Simulation summary

| compound | case | theory | remark | result |
|---|---|---|---|---|
| bare wurtzite ZnO(10-10) | reaction Zn(acnac)2* + 2 H* (on O) → Zn vacancy holding 2 H + Zn(acnac)2(g) (acnac = 4-iminopent-2-en-2-olate) at a top Zn atom (originally bonded to 3 O), 1.34 nm² cell | rev-vdW-DF2//r²SCAN+rVV10 | not checked against measurements; a state may be metastable; crowded by its periodic images | desorption energy (E_des) of the etch product 2.79 eV |
| amorphous InGaZnO₄ | O atom (bonded to 1 In, 1 Ga and 1 Zn; to 1 In, 2 Ga and 1 Zn without the defect; 2.74 Å from the defect) at an O vacancy (charge +2; the missing O was bonded to 2 Ga and 1 Zn; nearest metals Zn at 1.9 Å, Ga at 2.1 Å, Ga at 2.7 Å, In at 3.6 Å and Ga at 3.8 Å) | HSE06 on r²SCAN geometries | such values missed their lab check; a learned potential made the glass; includes a lasting rearrangement of the glass | oxygen-17 quadrupolar coupling C_Q -3.48 MHz |
| formation of the NH₂⁻ fragment ion from gas-phase InCl₂(NH₂)⁻ by neutral loss of InCl₂ | - | ωB97M-V//ωB97X-D3(BJ) | not checked against measurements | energy of dissociation at 0 K 4.03 eV |
| Si-I | Va_Si, total spin moment of 1 μB in the -1 charge state and 0 μB in the -2 charge state | DD-r²SCAN | the spin is unsure; a lower electronic state was found; one vibration describes it poorly; such values missed their lab check | Huang-Rhys parameter for charge state -1, from the relaxed geometry of charge state -2 14; effective mode energy in charge state -1, one-dimensional -1/-2 configuration coordinate 15 meV; Huang-Rhys parameter for charge state -2, from the relaxed geometry of charge state -1 22; effective mode energy in charge state -2, one-dimensional -1/-2 configuration coordinate 19 meV; emission bandwidth at 0 K for hole capture by a center of charge -2 0.04 eV |